Calculated properties

| Crystal | Space group | Case | Theory | Remark | Result | measured |
|---|---|---|---|---|---|---|
| FeAl$_2$F$_9$ | P$\bar{3}$m1 | - | DFT-LDA | - | net magnetic moment μ 0.42 μB/atom | - |
| ordered Ga$_{0.5}$Al$_{0.5}$N | P3m1 | -1.5% (0001) biaxial strain | GGA-PBEsol | - | hole effective mass m$_h$* harmonically averaged over directions 0.671 m_0; elastic strain energy 6.997 meV per atom; mean biaxial stress (tension positive) -7.010 GPa | - |
| CsAu2Br3 | Cmcm | - | GGA-PBEsol | doubtful: it includes the strain energy of another functional's geometry | ΔE$_f$ -0.65 eV per atom | - |
| ScHf2TaO8 | I-4 | +3% biaxial strain in the (001) plane | GGA-PBE | - | theoretical bandgap 3.60 eV | - |
| ZrSi$_5$N$_8$ | I$\bar{4}$ | +0.75% (001) biaxial strain | DFT-LDA | - | elastic strain energy 0.940 meV per atom; mean biaxial stress (tension positive) 2.002 GPa | - |
| Pb$_2$SiSe$_4$ | P2$_1$/c | +1.5% (001) biaxial strain | r²SCAN | - | theoretical bandgap 1.92 eV | - |
| PdIn | Pm-3m | +2% biaxial strain in the (001) plane | GGA-PBE | - | lowest Γ-point phonon frequency excluding acoustic modes (imaginary reported as negative) 122.2 cm-1 | - |
| RbNiP$_3$O$_9$ | R3 | - | optB86b-vdW+U | - | highest spin magnetic moment among all atomic sites 1.823 μ_B | - |
| BiScSTe2 | R3m | - | PBE+D3(BJ) | - | Voigt–Reuss–Hill shear modulus 28.11 GPa; VRH Young's modulus 69.77 GPa; elastic modulus C$_{11}$ 87.05 GPa; elastic modulus C$_{12}$ 23.66 GPa; elastic modulus C$_{13}$ 28.34 GPa | - |
| HfWNb2Si4 | Pm | - | LAK | - | density of states N(E) averaged over approximately E$_F$ ± 0.2 eV 0.465 states/eV per atom | - |
| In$_5$Bi$_3$ | I4/mcm | pressure: 4 GPa | rSCAN | - | theoretical bandgap 0.00 eV | In5Bi3 (tetragonal, I4/mcm) at ambient pressure: band gap 0 eV (a metal, no gap) |
| trigonal selenium | P3$_2$21 | -3.6% (0001) biaxial strain | r²SCAN+rVV10 | doubtful: it relaxed to a cell whose proportions differ from the given one's by over 8% | lowest Γ-point phonon frequency excluding acoustic modes (imaginary reported as negative) 119.1 cm-1 | - |
| SnCdSeTe | - | 2D sheet | WC | doubtful: it includes the strain energy of another functional's geometry | ΔE$_f$ -0.26 eV per atom | - |
| rock-salt HgO | Fm-3m | - | PBE+D3(BJ) | - | ΔE$_f$ -0.19 eV per atom | HgO (yellow, Pnma): formation enthalpy -90.21 kJ/mol (298 K) |
| PdMnTe2Se2 | P2/m | - | PET-OMat-S (machine-learned potential) | - | lowest Γ-point phonon frequency excluding acoustic modes (imaginary reported as negative) 68.39 cm-1 | - |
| Hf3ZrO8 | P-42m | - | GGA-PBEsol | - | unit cell dimension a 5.036 Å; c 5.142 Å; ρ$_{calc}$ 9.610 g/cm³; avg. NN distance r$_{NN}$ 2.057 Å; maximum first-shell O–neighbour separation r$_{max}$ 2.083 Å | - |